First-principles data

r2SCAN gives AlIn3N2PAs (space group P1) (-3% uniaxial strain along [001]) (remark: without LO-TO splitting) a top optical phonon of 672 cm⁻¹.
HSE06 predicts that tetragonal Li2O (space group P42/mnm) has an energy of formation of -1.83 eV per atom. Measurements on Li2O (Fm-3m) find a formation enthalpy of -145 kcal/mol.
PET-OMAD-S (machine-learned potential) predicts that Y3Ag3ZrTe8 (space group R-3m) (remark: without LO-TO splitting) has a top optical phonon of 183 cm⁻¹.
HISS predicts that tetragonal LuAgO (space group P4/nmm) has a density of states within about 0.2 eV of the Fermi level of 0.145 states/eV per atom.
r²SCANh gives tetragonal Ga2Se2Te (space group I41md) (-4.5% biaxial strain in the (110) plane) a computed smallest direct gap of 2.452 eV, an energy relative to the unstrained cell of 19.53 meV/atom and a mean in-plane stress, positive in tension of -2.589 GPa.
PBEsol gives orthorhombic Zn2CdO3 (space group Cmc21) an energy of formation of -1.32 eV per atom.
HSE06 gives orthorhombic Mo3Cu (space group Immm) (on the lattice of Mo3Ag) a density of states within about 0.2 eV of the Fermi level of 0.639 states/eV per atom and a mean Fermi velocity of 4.913 10⁵ m/s.
MACE-MPA-0 (machine-learned potential) gives rhombohedral Pb7STe6 (space group R-3m) a shear modulus (Hill average) of 20.63 GPa, a Young's modulus (Hill average) of 52.63 GPa, an elastic constant C11 of 65.28 GPa, an elastic constant C12 of 22.15 GPa, an elastic constant C13 of 30.19 GPa and an elastic constant C33 of 55.82 GPa.
SevenNet-l3i5 (machine-learned potential) predicts that orthorhombic LaAuTe2 (space group Pnnm) (remark: doubtful: it relaxed to a cell whose proportions differ from the given one's by over 8%) has a volume of 35.8 Å³ per atom.
PBEsol gives rhombohedral Ti4Rh (space group R-3m) a resistivity at 300 K of 53.0 μΩ cm.
r²SCAN+D3(BJ)-ATM gives Be2PN3 (space group Cmc21) (-0.75% uniaxial strain along [001]) a static permittivity of 8.5.
r2SCAN predicts that In4Al2P3Sb3 (space group P3m1) (-0.8% uniaxial strain along [11-20]) (remark: without LO-TO splitting) has a top optical phonon of 426 cm⁻¹.
HSE06 gives monoclinic Hg2Mg3ZnS6 (space group Cm) a mean distance from Zn to its 4 nearest neighbours of 2.395 Å and a mean distance from Mg to its 4 nearest neighbours of 2.461 Å.
PBEsol predicts that CdMoF6 (space group R-3) has a computed band gap of 0.00 eV.
HSE06 gives monoclinic BaHfP2 (space group C2/m) a density of states within about 0.4 eV of the Fermi level of 0.100 states/eV per atom and a highest zone-centre vibration of the computed cell of 321.4 cm⁻¹.
PBEsol predicts that monoclinic CaSn5Te6 (space group C2/m) has a hole mass (harmonic mean over directions) of 0.108 m_e, a shear modulus (Hill average) of 27.10 GPa, a Young's modulus (Hill average) of 67.90 GPa, a Poisson's ratio (Hill average) of 0.253 and a longitudinal speed of sound in a polycrystal of 3.642 km/s.